LiCu3MnSe4 (space group P-43m, #215) by DFT-r2SCAN -> formation energy from the elements -0.54 eV/atom
Ca2NiAtO6 (space group P2_1/c, #14) by r2SCAN+U -> modulus of the nickel nuclear quadrupole coupling e²Qq/h 0.628 MHz, Ni NQR frequency ν_NQR (highest line) 0.357 MHz, zz component of the At electric-field-gradient tensor in its principal axis system 2.74 ×10²¹ V/m², quadrupole asymmetry parameter for astatine 0.83
YbTc2O8 (space group P-3m1, #164) by r2SCAN+rVV10 -> average Bader charge of Yb 2.04 e, average Bader charge of Tc 2.58 e, average Bader charge of O -0.90 e
MnCoAl5 (space group P4/mmm, #123) by DFT-r2SCAN -> PDOS(EF) of manganese 3d orbitals per eV per atom of Mn 0.47, PDOS(EF) of cobalt 3d orbitals per eV per atom of Co 0.40, PDOS(EF) of aluminum 3p orbitals per eV per atom of Al 0.16
PaMo2O8 (space group Cm, #8) by DFT-HSE06 -> computed E_gap 1.64 eV
C24H14 (space group P21/c) by r2SCAN+rVV10 -> C 2p PDOS per atom integrated over occupied states 3.0, occupied C 2p band center relative to the valence band maximum -6.27 eV, H 1s PDOS per atom integrated over occupied states 0.7, occupied H 1s band center relative to the valence band maximum -6.76 eV
Rh2Se2BrCl (space group Cm, #8) by DFT-HSE06 -> computed E_gap 1.80 eV
Ba5Au2 (space group C2/c, #15) by DFT-r2SCAN -> plasma energy 1.53 eV, RMS Fermi velocity 1.95 ×10⁵ m/s, product of electrical resistivity ρ and carrier mean free path λ 44.7 ×10⁻¹⁶ Ω m², minimum plasma energy ħω_p 1.47 eV, ħω_p (max) 1.60 eV, ρ0λ along the best axis 41.0 ×10⁻¹⁶ Ω m²
BiCu2InSe4 (space group I-42m, #121) by r2SCAN+rVV10 -> density of states effective mass for electrons 1.2 m0, effective density of states for electrons at T = 300 K 3.4e+19 per cm³, energy separation between the two lowest conduction bands 0.24 eV, effective mass of a hole (m*h) 1.4 m0, hole DOS effective mass 4.3 m0, NV (300 K) 2.2e+20 per cm³
BaEu2NiO5 (space group Immm, #71) by r2SCAN+U -> elastic stiffness C44 43.6 GPa, elastic stiffness C55 86.1 GPa, elastic stiffness C66 43.7 GPa
Ni(CH3O2N2)2·2H2O (space group C2/c) by DFT-HSE06 -> computed E_gap 5.85 eV
AgIn6Bi2 (space group P2_1/c, #14) by r2SCAN+rVV10 -> volume per atom 26.5 Å3/atom
BaAg2Te2Se6 (space group P-1) by DFT-HSE06 -> computed minimum direct band gap 1.44 eV, computed Eg (with SOC) 1.01 eV, computed SOC-corrected minimum direct gap 1.36 eV
Ca5Au2Ga2 (space group Cmce, #64) by DFT-r2SCAN -> reflectance at a wavelength of 450 nm 62 %, reflectance at a wavelength of 550 nm 61 %, reflectance at a wavelength of 633 nm 61 %, reflectance at a wavelength of 650 nm 61 %
C19H24N4O2 (space group P1, #1) by r2SCAN+rVV10 -> electron effective mass me* along the a direction 0.93 m0, conduction-band effective mass 15° off the ac-plane normal 22 m0, effective electron mass at 15° to the c direction 29 m0
MgTaRuIr (space group F-43m, #216) by DFT-r2SCAN -> volume per atom 15.1 Å3/atom
BaCu2Sb2 (space group P4/nmm, #129) by DFT-r2SCAN -> DOS at EF with SOC 0.32 per eV per atom
K2HAsO4·6H2O (space group Cc, #9) by DFT-HSE06 -> computed E_gap 6.29 eV
Ag2SbO4 (space group P4_122, #91) by DFT-r2SCAN -> Ag 4d PDOS per atom integrated over occupied states 9.7, occupied Ag 4d band center relative to the valence band maximum -2.42 eV, Sb 5s PDOS per atom integrated over occupied states 0.7, occupied Sb 5s band center relative to the valence band maximum -8.96 eV, Sb 5p PDOS per atom integrated over occupied states 1.1, occupied Sb 5p band center relative to the valence band maximum -5.70 eV
arsenic oxychloride (AsOCl) (space group C2, #5) by r2SCAN+rVV10 shifted to the HSE06 gap -> energy at which direct absorption first reaches 1 per micrometre 4.42 eV, computed absorption threshold measured from the band-gap energy 0.01 eV, energy at which direct absorption first reaches 10 per micrometre 4.91 eV, direct absorption coefficient at 589 nm 0.00 per μm, ideal solar cell efficiency for a 0.5 μm thick absorber with direct absorption only 0.0 %
TaRuB (space group Pbam, #55) by DFT-r2SCAN -> elastic stiffness C44 209 GPa, elastic stiffness C55 212 GPa, elastic stiffness C66 174 GPa
Mg10PtBi4 (space group I4/m, #87) by r2SCAN+rVV10 -> effective hole mass parallel to the ab plane 0.35 m0, effective hole mass along the crystallographic c axis 0.30 m0
Y2Ir2Ge (space group C2/c, #15) by DFT-r2SCAN -> PDOS(EF) of yttrium 4d orbitals per eV per atom of Y 0.79, PDOS(EF) of iridium 5d orbitals per eV per atom of Ir 0.41, PDOS(EF) of germanium 4s orbitals per eV per atom of Ge 0.037, PDOS(EF) of germanium 4p orbitals per eV per atom of Ge 0.34
Sn4SbSe3 (space group I4/mmm, #139) by r2SCAN+rVV10 -> volume per atom 27.2 Å3/atom
Sc4PdGa2Al (space group R-3m, #166) by DFT-r2SCAN -> average Bader charge of Sc 1.45 e, average Bader charge of Pd -1.80 e, average Bader charge of Ga -1.41 e, average Bader charge of Al -1.17 e
antifluorite Mg2Ge (space group Fm-3m) by DFT-r2SCAN -> splitting of the top two valence bands 0.00 eV
LaAu2As2 (space group Cmcm, #63) by DFT-r2SCAN -> centroid of the occupied As 4s PDOS (EF = 0) -10.70 eV, As 4p PDOS per atom integrated over occupied states 3.6, centroid of the occupied As 4p PDOS (EF = 0) -2.77 eV
RbVSe2 (space group Fddd, #70) by r2SCAN+rVV10 -> volume per atom 30.3 Å3/atom
SnNb5Se8 (space group C2/m, #12) by DFT-r2SCAN -> unscreened Drude plasma energy 1.76 eV, smallest principal Drude plasma energy ħω_p 0.88 eV, lowest plasmon energy ħω_pl 21.18 eV, αs (opaque sample) 53 %, T_vis of a 10 nm film 35 %, width of the hyperbolic region 0.00 eV
tulameenite (FePt2Cu) by DFT-r2SCAN -> average atomic basin volume of iron from Bader analysis 9.6 Å^3, average atomic basin volume of platinum from Bader analysis 17.4 Å^3, average atomic basin volume of copper from Bader analysis 10.2 Å^3
TiV3O8 (space group Cc) by r2SCAN+U -> Curie temp. 38 K, mean-field ordering temperature 131 K, Weiss temperature θW 124 K, bandwidth of the spin-wave dispersion 130 meV
K4SnBr6 (space group R-3c) by DFT-HSE06 -> computed minimum direct band gap 4.11 eV, computed Eg (with SOC) 3.88 eV, computed SOC-corrected minimum direct gap 3.89 eV